Simulation summary

CCSD(T)//ωB97X-D3(BJ) predicts that H⁻ production by DEA to gas-phase WH<sub>2</sub>Cl<sub>2</sub> with WHCl<sub>2</sub> as the neutral fragment (remark: not checked against measurements) has a thermodynamic threshold (T = 0 K) of 2.14 eV.

B2GP-PLYP-D3(BJ)//ωB97X-D3(BJ) gives the electron-attachment-induced fragmentation of vapor-phase GeCl<sub>3</sub>(NSi<sub>2</sub>H<sub>6</sub>) into GeCl<sub>2</sub>(NSi<sub>2</sub>H<sub>6</sub>)⁻ and neutral Cl (remark: not checked against measurements) a thermodynamic threshold (T = 0 K) of 0.36 eV.

B2GP-PLYP-D3(BJ)//ωB97X-D3(BJ) gives the gas-phase dissociative electron attachment e⁻ + Ga(NHMe)3 → Ga(NHMe)2 + NHMe⁻ (remark: not checked against measurements) a thermodynamic threshold (T = 0 K) of 3.15 eV.

PBE0-D3(BJ)//ωB97X-D3(BJ) predicts that the electron-attachment-induced fragmentation of vapor-phase SnOF into SnO⁻ and neutral F (remark: not checked against measurements) has a thermodynamic threshold (T = 0 K) of 2.35 eV.

CCSD(T)//ωB97X-D3(BJ) gives the gas-phase DEA reaction e⁻ + GaF → Ga⁻ + F (remark: not checked against measurements; an atom's spin-orbit lowering may be too small) a thermodynamic threshold (T = 0 K) of 5.74 eV.

r²SCAN-D4//ωB97X-D3(BJ) gives the gas-phase dissociative ionization e⁻ + InMe2(NH2) → InMe(NH2) + CH3⁺ + 2 e⁻ (remark: not checked against measurements) a thermodynamic threshold (T = 0 K) of 12.59 eV.

CCSD(T)//ωB97X-D3(BJ) predicts that the electron-attachment-induced fragmentation of vapor-phase InHFCl into InHF⁻ and neutral Cl (remark: not checked against measurements) has a thermodynamic threshold (T = 0 K) of 1.88 eV.

B2GP-PLYP-D3(BJ)//ωB97X-D3(BJ) gives the gas-phase dissociative ionization e⁻ + Ga(CF3)3 → Ga(CF3)2⁺ + CF3 + 2 e⁻ (remark: not checked against measurements) a thermodynamic threshold (T = 0 K) of 10.87 eV.

r²SCAN-D4//ωB97X-D3(BJ) predicts that the gas-phase dissociative electron attachment e⁻ + IrCp(OH2) → Ir(OH2) + Cp⁻ (remark: not checked against measurements; includes a large, rough spin-orbit shift; a ground state's spin is unsure) has a thermodynamic threshold (T = 0 K) of 1.77 eV.

ωB97M-V//ωB97X-D3(BJ) predicts that the gas-phase ion-pair dissociation e⁻ + IrO<sub>2</sub>I → IrO<sub>2</sub>⁻ + I⁺ + e⁻ (remark: not checked against measurements; includes a large, rough spin-orbit shift) has a thermodynamic threshold (T = 0 K) of 9.16 eV.

ωB97M-V//ωB97X-D3(BJ) predicts that the gas-phase dissociative ionization e⁻ + InMe2(CH2SiMe3) → InMe(CH2SiMe3)⁺ + CH3 + 2 e⁻ (remark: not checked against measurements) has a thermodynamic threshold (T = 0 K) of 8.34 eV.

r²SCAN-D4//ωB97X-D3(BJ) gives the gas-phase ion-pair formation e⁻ + CHF2O → HCOF⁺ + F⁻ + e⁻ (parent molecule: difluoromethoxy radical) (remark: not checked against measurements) a thermodynamic threshold (T = 0 K) of 10.09 eV.

ωB97M-V//ωB97X-D3(BJ) predicts that I⁻ production by DEA to gas-phase TaCl<sub>3</sub>I with TaCl<sub>3</sub> as the neutral fragment (remark: not checked against measurements; a ground state's spin is unsure; spin-contaminated) has a thermodynamic threshold (T = 0 K) of -0.19 eV.

B2GP-PLYP-D3(BJ)//ωB97X-D3(BJ) predicts that the EI fragmentation FeO(OH)<sub>2</sub> + e⁻ → [OH]⁺ + FeO(OH) + 2e⁻ (gas phase) (remark: not checked against measurements; the double hybrid and the other functionals disagree; spin-contaminated; a ground state's spin is unsure) has a thermodynamic threshold (T = 0 K) of 14.82 eV.

r²SCAN-D4//ωB97X-D3(BJ) predicts that Br⁻ production by DEA to gas-phase RuBr<sub>2</sub> with RuBr as the neutral fragment (remark: not checked against measurements) has a thermodynamic threshold (T = 0 K) of 0.29 eV.

r²SCAN-D4//ωB97X-D3(BJ) gives the gas-phase dissociative electron attachment e⁻ + RhF4 → RhF3 + F⁻ (remark: not checked against measurements) a thermodynamic threshold (T = 0 K) of 0.05 eV.